Computed values

Compound, Space group, System, Theory, Remark, ²⁹Si isotropic hyperfine coupling constant [MHz], ²⁹Si anisotropic HFCC A_aniso (A∥ = A_iso + 2A_aniso) [MHz]
Si (elemental silicon), -, "silicon vacancy next to the oxygen interstitial, charge -1, spin 1/2, about C2v symmetry, nucleus: Si with 3 Si at 2.33 to 2.38 Å, with the most spin, mean of 2 alike", r²SCAN on HSE06 geometries, the isotropic part lacks core polarization, -394, -26.5
beta-trisilicon tetranitride, P6_3/m, "nitrogen self-interstitial, charge -2, spin 1/2, about C1 symmetry, nucleus: Si with 5 N at 1.77 to 1.86 Å, 1.79 Å from the atom with the most spin", DD-PBE0 on HSE06 geometries, this charge is never the stable one; the isotropic part lacks core polarization, 42.4, -3.44
4H-SiC, P63mc, "N on C's site next to interstitial O, 4H polytype, charge 0, spin 1/2, on the quasi-cubic site of C, about Cs symmetry, nucleus: Si with 1 O at 1.62 Å, 2 C at 1.85 Å and 1 N at 1.95 Å, with the most spin", hybrid DFT (HSE06), this charge is never the stable one; the isotropic part lacks core polarization, -274, -30.6
α-quartz silicon(IV) oxide, P3_221, "arsenic at the silicon position next to the hydrogen interstitial, charge -1, spin 1/2, about C1 symmetry, nucleus: Si with 4 O at 1.58 to 1.63 Å, 2.94 Å from the atom with the most spin", hybrid DFT (HSE06), this charge is never the stable one; the isotropic part lacks core polarization, -23.3, -1.86
Si2N2O, Cmc21, "N on O's site next to a vacancy of O, charge 0, spin 1/2, about Cs symmetry, nucleus: Si with 4 N at 1.69 to 1.73 Å, 1.69 Å from the atom with the most spin, mean of 2 alike", r²SCAN on HSE06 geometries, the isotropic part lacks core polarization, 33.0, -0.90